| Compound | Symmetry | System | Functional | Remark | Surface energy γ [J m⁻²] |
|---|---|---|---|---|---|
| BaIn4Ge2 | P42/mnm | (001) surface plane, 6.7 Å thin film | GGA-PBEsol | - | 0.5 |
| SrAgAl2Si | Imm2 | (010) surface plane, 4.4 Å thin film | PET-MAD-S 1.6 (machine-learned potential) | - | 1.0 |
| Y3Fe4Ga4 | I-43m | (001) surface plane, 7.3 Å thin film | PET-OMat-S (machine-learned potential) | - | 1.4 |
| YScIn2N4 | P21/m | (010) surface plane, 8.3 Å thin film | r²SCAN+SOC | doubtful: it includes the strain energy of another functional's geometry | 2.2 |
| Nb2FePd | P4/mmm | (110) surface plane, 7.9 Å thin film | GGA-PBEsol | - | 2.4 |
| Zn5SeTe4 | I-4m2 | (100) surface plane, 4.2 Å thin film | GGA-PBEsol | - | 0.3 |
| ZnHfN2 | P3m1 | (11-20) surface plane, 9.7 Å thin film | r²SCAN | - | 1.7 |
| ScNiC2 | P4/nmm | (100) surface plane, 6.7 Å thin film | HSE | doubtful: it includes the strain energy of another functional's geometry | 2.1 |
| CsYCdBr6 | P312 | (11-20) surface plane, 10.7 Å thin film | SOGGA | doubtful: it includes the strain energy of another functional's geometry | 0.2 |
| La3RhAl3Sn2 | P-62m | (10-10) surface plane, 19.3 Å thin film | SevenNet-0 (machine-learned potential) | - | 0.8 |
| Ti6Sn2O | P-3m1 | (0001) surface plane, 9.4 Å thin film | SevenNet-l3i5 (machine-learned potential) | - | 1.2 |
| anticotunnite Li2O | - | (001) surface plane, 5.8 Å thin film | WC | doubtful: it includes the strain energy of another functional's geometry | 0.6 |
| Ag2Cu5 | R-3m | (10-11) surface plane, 11.5 Å thin film | PET-OMat-S (machine-learned potential) | - | 1.0 |
| YAg2In | Fm-3m | (110) surface plane, 4.9 Å thin film | HISS | doubtful: it includes the strain energy of another functional's geometry | 1.0 |
| WCoGe | P-62m | (10-10) surface plane, 20.7 Å thin film | r²SCAN | - | 2.3 |
| In2Al3P4Sb | Cm | (010) surface plane, 6.1 Å thin film | HISS | doubtful: it includes the strain energy of another functional's geometry | 0.9 |
| YScCu2 | P4/mmm | (110) surface plane, 4.7 Å thin film | r²SCAN | - | 1.2 |
| LaRu2GeP | I4mm | (100) surface plane, 4.1 Å thin film | GGA-PBEsol | - | 1.9 |
| Ba2MgSeO6 | Fm-3m | (110) surface plane, 11.2 Å thin film | SOGGA | doubtful: it includes the strain energy of another functional's geometry | 1.2 |
| Ir3RhAl4 | I4/mmm | (100) surface plane, 10.6 Å thin film | SCAN+rVV10 | doubtful: it includes the strain energy of another functional's geometry | 2.6 |
| NbWMo2 | F-43m | (110) surface, 6.7 Å film | MACE-MPA-0 (machine-learned potential) | - | 2.9 |
| RhPt2Zn | R-3m | (10-10) surface, 7.9 Å film | GGA-PBEsol | - | 2.0 |
| UTcC2 | Pnma | (001) surface plane, 16.4 Å thin film | r²SCAN | - | 2.7 |
| Cu2GeSSe2 | Imm2 | (100) surface plane, 11.7 Å thin film | BLYP | doubtful: it includes the strain energy of another functional's geometry | 0.1 |